Computed values

| Formula | Case | Theory | Remark | Result |
|---|---|---|---|---|
| isolated slab with 8 metal-atom layers built from bulk ferroelectric Pca21 HfO2 in the (110) orientation | polarization along c, H2O adsorbed on both sides, 4 per side per 36 Å² surface cell | r2SCAN+rVV10 | not checked against measurements | average bond length in cation layer 1 from the surface (averaged over both surfaces) 2.125 Å; average bond length in cation layer 2 from the surface (averaged over both surfaces) 2.121 Å; average bond length in cation layer 3 from the surface (averaged over both surfaces) 2.130 Å; average bond length in cation layer 4 from the surface (averaged over both surfaces) 2.129 Å |
| isolated slab with 7 metal-atom layers built from bulk ferroelectric Pca21 Hf0.5Zr0.5O2 in the (001) orientation | polar axis along c, alternating Hf and Zr planes, clean surfaces labeled by the as-cut polarization | r2SCAN+rVV10 | not checked against measurements; the film left that phase as it relaxed, and what it became depends on the search | average bond length in cation layer 1 from the positive polar surface 2.045 Å; average bond length in cation layer 2 from the positive polar surface 2.091 Å; average bond length in cation layer 3 from the positive polar surface 2.105 Å; average bond length in cation layer 4 from the positive polar surface 2.126 Å; average bond length in cation layer 5 from the positive polar surface 2.126 Å; average bond length in cation layer 6 from the positive polar surface 2.119 Å |
| unsupported MgO(100) film (NaCl structure, Fm-3m, 8 cation layers) | 2×2 in-plane cell, uptake of 4 H2O per face per 35 Å² | r2SCAN+rVV10 | not checked against measurements | average bond length in cation layer 1 from the surface (averaged over both surfaces) 2.104 Å; average bond length in cation layer 2 from the surface (averaged over both surfaces) 2.090 Å; average bond length in cation layer 3 from the surface (averaged over both surfaces) 2.095 Å; average bond length in cation layer 4 from the surface (averaged over both surfaces) 2.094 Å |
| isolated slab with 2 metal-atom layers built from bulk ferroelectric Pca21 ZrO2 in the (010) orientation | polarization along c, H2O adsorbed on both sides, 2 per side per 27 Å² surface cell | r2SCAN+rVV10 | not checked against measurements | average bond length in cation layer 1 from the surface (averaged over both surfaces) 2.140 Å |
| suspended 8-cation-layer-thick TiO2 membrane cut parallel to the (100) plane of anatase (I41/amd) | 2×1 in-plane cell, uptake of 4 HF per face per 72 Å² | r2SCAN+rVV10 | not checked against measurements | average bond length in cation layer 1 from the surface (averaged over both surfaces) 1.920 Å; average bond length in cation layer 2 from the surface (averaged over both surfaces) 1.942 Å; average bond length in cation layer 3 from the surface (averaged over both surfaces) 1.946 Å; average bond length in cation layer 4 from the surface (averaged over both surfaces) 1.945 Å |
| freestanding (100)-oriented rutile SnO2 (P42/mnm) film 6 cation layers thick | 2×1 cell, with 1 × (O replaced by 2 Cl) on each face per 30 Å² cell | r2SCAN+rVV10 | not checked against measurements | average bond length in cation layer 1 from the surface (averaged over both surfaces) 2.152 Å; average bond length in cation layer 2 from the surface (averaged over both surfaces) 2.063 Å; average bond length in cation layer 3 from the surface (averaged over both surfaces) 2.062 Å |
| free-standing α-Al2O3 in the corundum structure (R-3c, (10-10) slab, thickness = 12 cation layers) | hkl in the 4.8 × 4.8 × 13.0 Å cell setting, O → 2 F substitution at a coverage of 2 per 62 Å² on each surface | r2SCAN+rVV10 | not checked against measurements | bond length averaged over cation layer 1 counting inward from the surface with the higher vacuum level E_vac 1.773 Å; bond length averaged over cation layer 2 counting inward from the surface with the higher vacuum level E_vac 1.866 Å; bond length averaged over cation layer 3 counting inward from the surface with the higher vacuum level E_vac 1.894 Å; bond length averaged over cation layer 4 counting inward from the surface with the higher vacuum level E_vac 1.897 Å; bond length averaged over cation layer 5 counting inward from the surface with the higher vacuum level E_vac 1.898 Å; bond length averaged over cation layer 6 counting inward from the surface with the higher vacuum level E_vac 1.899 Å |
| freestanding 6-cation-layer (100) slab cleaved from bulk C2/m β-Ga2O3 | planes indexed in a 12.2 × 3.0 × 5.8 Å lattice, (2×1) surface mesh, loading of 2 HCl/35 Å² on each face | r2SCAN+rVV10 | not checked against measurements | average bond length in cation layer 1 from the surface (averaged over both surfaces) 1.955 Å; average bond length in cation layer 2 from the surface (averaged over both surfaces) 1.931 Å; average bond length in cation layer 3 from the surface (averaged over both surfaces) 1.929 Å |